DFT results

Q: What does HSE06 give for Ba on Hf's site next to N on O's site in monoclinic HfO2 (P21/c) (charge +2, spin 1/2, on the O site with 3 Hf at a mean 2.08 Å, about C1 symmetry)?
A: The net spin on all the Ba atoms is 0.00 electrons, the net spin on all the Hf atoms is 0.03 electrons, the net spin on all the N atoms is 0.62 electrons and the net spin on all the O atoms is 0.35 electrons.